Calculated properties

Formula, Case, Functional, Remark, Log10 of the uptake rate on Cu(111) over that on H-terminated SiC (150 °C)
"bare Cu(111) versus 4H-SiC(0001), with one H on each top Si atom", "initial uptake of tetrakis(tert-butoxo)hafnium with no inhibitor, precursor partial pressure 10 Pa", transition-state theory on rev-vdW-DF2//r2SCAN+rVV10 (no better than guessing on published processes), "this method missed its lab check on sticking probabilities; first steps on ideal surfaces, not a film's selectivity; this approach missed its lab check on selectivity; uptake on H-terminated SiC is rough", 25.0